First-principles data

Task: estimate the HSE06 at r2SCAN's lattice result for the N-F pair (N_{O}–F_{O}) in corundum (aluminum oxide) (defect charge 0, C1 point symmetry).
Answer: average N–Al bond length over 4 bonds to the defect N 1.859 angstrom and average F–Al bond length over 2 bonds to the defect F 1.893 angstrom